With DFT (PBEsol), we obtain for a neutral missing F atom (site 1 of 4) in CuBaF4 [Cmc2_1] (24 atoms per supercell, pure elements as reference) a formation energy E_f of 2.68 eV. Calculations on a neutral missing F atom in AuNaF4 [I4/mcm] (24 atoms per supercell, pure elements as reference) with SevenNet-l3i5 (machine-learned potential) yield a formation energy E_f of 2.54 eV. With DFT (PBE), we obtain for a neutral As vacancy (site 3 of 4) in Sr4Pt3AuAs4 [Pmm2] (24-atom cell, from the pure elements) (remark: doubtful) a formation energy E_f of 2.55 eV. With DFT (PBE), we obtain for a neutral missing Sn atom in normal spinel SnZn2O4 (28 atoms per supercell, pure elements as reference) a formation energy E_f of 8.35 eV. Calculations on a neutral S antisite on the Se site (site 2 of 3) in PtZrSSe3 [P3m1] (24 atoms per supercell, pure elements as reference) with rev-vdW-DF2 yield a formation energy E_f of -0.53 eV. With DFT (PBE), we obtain for a neutral Hf vacancy (4-fold site) in Hf5SiN8 [F-43m] (28-atom cell, from the pure elements) a formation energy E_f of 11.87 eV. Calculations on a neutral Ga antisite on the Al site (site 2 of 2) in Al2Ga2InSb5 [Cm] (30 atoms per supercell, pure elements as reference) with DFT (PBE) yield a formation energy E_f of 0.02 eV. With DFT (LDA), we obtain for a neutral missing Se atom in Ga2SeS [P6_3mc] ((0001) biaxial strain ε = -1.5%, 32-atom cell, relative to the pure elements) (remark: doubtful: it includes the strain energy of another functional's geometry) a formation energy E_f of 2.60 eV. With DFT (PBE), we obtain for a neutral missing Se atom in Mg2SSe [C2/m] (biaxially strained by -2.4% in the (11-20) plane ({110} in cubic notation), cell of 72 atoms, elemental reference states) (remark: doubtful: it includes the strain energy of another functional's geometry) a formation energy E_f of 3.49 eV. Calculations on a neutral Nb-on-Al antisite (site 2 of 5) in Ti2NbAl5 [Pmm2] (32-atom cell, from the pure elements) with BLYP (remark: doubtful: it includes the strain energy of another functional's geometry) yield a formation energy E_f of 1.11 eV. Calculations on a neutral missing Nb atom in D022 Pd3Nb [I4/mmm] (supercell of 36 atoms, under niobium-rich conditions) with DFT (PBEsol) yield a formation energy E_f of 3.07 eV. Calculations on a neutral W vacancy (site 2 of 3) in W3MoTe8 [Pmm2] (24-atom cell, from the pure elements) with MS2 (remark: doubtful: it includes the strain energy of another functional's geometry) yield a formation energy E_f of 2.70 eV. With DFT (PBE), we obtain for a neutral missing Sn atom in SnGeO4 [Cmmm] (24 atoms per supercell, pure elements as reference) a formation energy E_f of 10.34 eV. With PET-OMat-S+D3(BJ) (machine-learned potential), we obtain for a neutral missing S atom in Ga2S2Te [I4_1md] (30 atoms per supercell, pure elements as reference) a formation energy E_f of 2.28 eV. With MACE-MPA-0 (machine-learned potential), we obtain for a neutral Mo interstitial in 2H-MoSe2 [P63/mmc] (24-atom cell, Se-rich) (remark: doubtful: it includes the strain energy of another functional's geometry) a formation energy E_f of 4.18 eV. Calculations on a neutral B vacancy (next to 2 C) in B13C2 [R-3m] (30-atom cell, C-rich) with rSCAN (remark: doubtful: it includes the strain energy of another functional's geometry) yield a formation energy E_f of 0.78 eV. Calculations on a neutral missing Al atom in AlInP2 [P-4m2] (32 atoms per supercell, pure elements as reference) with DFT (PBEsol) yield a formation energy E_f of 5.03 eV. Calculations on a neutral O vacancy (next to 1 Nb, 1 Ru and 1 Ti) in TiRu2NbO8 [Cmmm] (24-atom cell, from the pure elements) with MACE-MPA-0 (machine-learned potential) yield a formation energy E_f of 3.55 eV. Calculations on a neutral missing Co atom in skutterudite CoP3 (supercell of 32 atoms, under cobalt-rich conditions) with DFT (PBEsol) yield a formation energy E_f of 5.12 eV. With DFT (PBEsol), we obtain for a neutral missing Sb atom (site 5 of 6) in Al5GaSb6 [Pm] (24 atoms per supercell, pure elements as reference) a formation energy E_f of 3.22 eV. With MACE-MPA-0 (machine-learned potential), we obtain for neutral interstitial H in rock salt InN [Fm-3m] (supercell of 32 atoms, under nitrogen-rich conditions) a formation energy E_f of 0.75 eV. With DFT (r2SCAN), we obtain for a neutral missing Ti atom in ZnTiTe4 [P2/m] (24 atoms per supercell, pure elements as reference) (remark: doubtful: it includes the strain energy of another functional's geometry) a formation energy E_f of 3.19 eV. Calculations on a neutral missing S atom in MgCdSSe [R3m] (28 atoms per supercell, pure elements as reference) with PET-OMAD-S (machine-learned potential) yield a formation energy E_f of 3.05 eV. With SCAN, we obtain for a neutral missing Se atom in a sheet of CdSbSe3 (30 atoms per supercell, pure elements as reference) (remark: doubtful: it includes the strain energy of another functional's geometry) a formation energy E_f of -0.13 eV.